DFT results

gaseous CH2F2 (at 10 Pa with 100 Pa N2 as the bath gas) was studied in unimolecular rate theory on PBE0-D3(BJ) (remark: the same calculation in ωB97M-V missed its lab check on main-group rates), where its base-10 logarithm of the total one-step unimolecular dissociation rate in s⁻¹ at 100 °C equals -34.5, its base-10 logarithm of the total one-step unimolecular dissociation rate in s⁻¹ at 200 °C equals -24.5, its base-10 logarithm of the total one-step unimolecular dissociation rate in s⁻¹ at 300 °C equals -18.1 and its base-10 logarithm of the total one-step unimolecular dissociation rate in s⁻¹ at 400 °C equals -13.6.